Calculated properties

gaseous Cr(C12H13)2 (C12H13 has SMILES Cc1cc2c(C)ccc(C)[c-]2c1), from the crystal, s.g. P21/c, 6 f.u./primitive cell / r2SCAN on an unrelaxed geometry taken from a crystal / energy of the S = 2 state relative to the S = 1 state: 65 kJ/mol / energy of the S = 0 state relative to the S = 1 state: 104 kJ/mol